First-principles data

TPSS gives SbTe4 in #124 (remark: doubtful: it includes the strain energy of another functional's geometry) a formation enthalpy of 0.03 eV atom⁻¹.
DFT-PBE predicts that Er4Ni13B4 in #65 has a formation enthalpy of -0.40 eV atom⁻¹.
DFT-r2SCAN predicts that HfZrC2 in P4/mmm has a formation enthalpy of -1.12 eV atom⁻¹.
r²SCAN+rVV10 predicts that defect chalcopyrite HgGa2Te4 in #82 has a formation enthalpy of -0.34 eV atom⁻¹.
PBEsol+SOC predicts that ordered HgS0.5Se0.5 in #156 (remark: doubtful: it includes the strain energy of another functional's geometry) has a formation enthalpy of -0.17 eV atom⁻¹.
MS2 predicts that CoNi2Fe in #119 (remark: doubtful: it includes the strain energy of another functional's geometry) has a formation enthalpy of -0.06 eV atom⁻¹.
DFT (LDA) predicts that In2TeS in P21/m has a formation enthalpy of -0.35 eV atom⁻¹.
MS2 predicts that NbW2HfSe8 in #25 (remark: doubtful: it includes the strain energy of another functional's geometry) has a formation enthalpy of -0.74 eV atom⁻¹.